| formula | symmetry | system | method | remark | result |
|---|---|---|---|---|---|
| trimolybdenum silicide | #223 | Ta solute, chemical potentials bounded by the elemental phases or spontaneous vacancy formation, competing compounds not considered | r2SCAN | not checked against measurements | Mo-rich equilibrium activation enthalpy of interstitial diffusion, with its most stable site as the zero of energy 9.66 eV; Si-rich equilibrium activation enthalpy of interstitial diffusion, with its most stable site as the zero of energy 10.10 eV |
| dipalladium silicide | #189 | Na solute, chemical potentials bounded by the elemental phases or spontaneous vacancy formation, competing compounds not considered | RPBE on r²SCAN geometries | not checked against measurements | Pd-rich equilibrium activation enthalpy of interstitial diffusion, with its most stable site as the zero of energy 3.70 eV; Si-rich equilibrium activation enthalpy of interstitial diffusion, with its most stable site as the zero of energy 3.46 eV |
| rhodium monosilicide | #62 | Sb solute, chemical potentials bounded by the elemental phases or spontaneous vacancy formation, competing compounds not considered | PBEsol on r²SCAN geometries | not checked against measurements | Rh-rich equilibrium activation enthalpy of interstitial diffusion, with its most stable site as the zero of energy 6.61 eV; Si-rich equilibrium activation enthalpy of interstitial diffusion, with its most stable site as the zero of energy 4.84 eV |
| titanium diboride | #191 | Mg solute, chemical potentials bounded by the elemental phases or spontaneous vacancy formation, competing compounds not considered | PBEsol on r²SCAN geometries | not checked against measurements; may not be converged with the cell's size; this route is in doubt | Ti-rich equilibrium activation enthalpy of interstitial diffusion, with its most stable site as the zero of energy 9.03 eV; B-rich equilibrium activation enthalpy of interstitial diffusion, with its most stable site as the zero of energy 12.42 eV |